Simulation summary

When Mn5Tl2Al (I4/mmm, #139) is calculated with r2SCAN-L (remark: not the ground state), the density of electronic states g(E) within roughly 0.2 eV on either side of the Fermi level is 0.660 states/eV per atom, the spin polarisation near the Fermi level is -6.65 % and the largest atomic spin magnetic moment is 2.763 μ_B. When La2BiO2 (I4/mmm) is calculated with LAK, the density of electronic states g(E) within roughly 0.2 eV on either side of the Fermi level is 0.148 states/eV per atom. When RhCu7 (P-6m2, #187) is calculated with GGA-PBEsol, the density of electronic states g(E) within roughly 0.2 eV on either side of the Fermi level is 0.407 states/eV per atom. Experimentally, Mn3Si (D0_3, Fm-3m) has an ordered moment of 0.19 μB (for Mn, 4.2 K, B/D sites). When Mn3Si (P6_3/mmc, #194) (spins 120° order) is calculated with LDA, the density of electronic states g(E) within roughly 0.2 eV on either side of the Fermi level is 1.475 states/eV per atom and the largest atomic spin magnetic moment is 1.003 μ_B. When Zr2Ru3CoSi2Ge (Amm2, #38) is calculated with vdW-DF2, the density of electronic states g(E) within roughly 0.2 eV on either side of the Fermi level is 0.606 states/eV per atom. We ran rMS-RPBEl on Ir6Ge2Si (P-62m, #189) (on the lattice of Ni6Ge2Si) and found that its density of electronic states g(E) within roughly 0.2 eV on either side of the Fermi level is 0.872 states/eV per atom. We ran GGA-PBEsol on TaWMo4CuIr (Pmm2) (+2% biaxial strain in the (010) plane) (remark: doubtful: the average over energy may be far from the value at the Fermi level itself, and can even change the other way) and found that its density of electronic states g(E) within roughly 0.2 eV on either side of the Fermi level is 1.154 states/eV per atom. When Hg2CdTe3 (I4/mmm, #139) is calculated with r2SCAN+SOC, the density of electronic states g(E) within roughly 0.2 eV on either side of the Fermi level is 0.473 states/eV per atom. When InAl3N3As (P3m1, #156) is calculated with SCAN+rVV10, the density of electronic states g(E) within roughly 0.2 eV on either side of the Fermi level is 0.114 states/eV per atom. When InMgSb (R3m, #160) is calculated with GGA-PBEsol, the density of electronic states g(E) within roughly 0.2 eV on either side of the Fermi level is 0.344 states/eV per atom. When La2Au6Al (P-3m1, #164) (+1.6% uniaxial strain along [0001]) is calculated with GGA-PBEsol, the density of electronic states g(E) within roughly 0.2 eV on either side of the Fermi level is 0.460 states/eV per atom and the σ (uniaxial, tension positive) is 0.730 GPa. We ran optPBE-vdW on ScAuAl (P-62m, #189) (on the lattice of ScAuIn) and found that its density of electronic states g(E) within roughly 0.2 eV on either side of the Fermi level is 0.399 states/eV per atom.